Computed values

With r²SCAN+rVV10, against HSE06's band edges, we obtain for interstitial As in Cd5TeSe4 in P3m1 a defect's donor level, below the conduction-band bottom of 0.27 eV, a defect's acceptor level, above the valence-band top of 0.66 eV and a defect's deepest level, from the nearer band edge of 0.27 eV.
Calculations on Ag2HgSiSe3S in Pmn21 with r²SCAN+rVV10 yield a volume of 24.4 Å³ per atom.